Simulation summary

1. boron trioxide (B2O3) (R-3c), two-dimensional crystal, 1L: DFT (LDA) (remark: doubtful: it includes the strain energy of another functional's geometry) formation energy -2.58 eV atom⁻¹
2. In2SeS (R3m), sheet, 3 layers: HSE06@PBE (remark: doubtful) ionization potential (IP) 6.34 eV
3. HfGeTe4 (Cmc2_1), neutral Ge vacancy defect, 36-atom supercell, elemental reference states: MACE-MPA-0+D3(BJ) (machine-learned potential) formation energy E_f 1.27 eV
4. (11-20)-oriented Zn2SSe surface (R3m), 5.9 Å thin film: hybrid DFT (HSE06) ionization potential (IP) 6.53 eV
5. SnPbZrTiO6 (R3m): MACE-MPA-0 (machine-learned potential) stiffness matrix element C11 197.8 GPa, stiffness matrix element C12 100.6 GPa, stiffness matrix element C13 54.46 GPa, stiffness matrix element C33 172.1 GPa, stiffness matrix element C44 6.86 GPa, max. Γ phonon freq. (computed cell) 753.9 cm^-1
6. Mo2Se3Te (Cm), two-dimensional crystal, 1L: HSE06@PBE (remark: doubtful) electron affinity (EA) 3.14 eV
7. (10-10)-oriented In3AlGa2P3As3 surface (P31m), 12.3 Å thin film: DFT (PBEsol) calculated minimum direct band gap 0.977 eV
8. (001)-oriented pyrite-type copper diselenide surface, 9.1 Å thin film: DFT (LDA) (remark: doubtful: it includes the strain energy of another functional's geometry) surface energy γ 0.41 J m-2